Simulation summary

YPd14Sn (P4/mmm); r²SCAN; formation energy: -0.3 eV/atom
Na1 Rb1 Te3 V1 (Cmcm); r²SCAN+rVV10; formation energy: -0.8 eV/atom
Ga1 Ru3 Y2 (R-3m); r²SCAN; formation energy: -0.5 eV/atom
Ag3 Au2 Mg1 (Cmmm); r²SCAN; formation energy: -0.2 eV/atom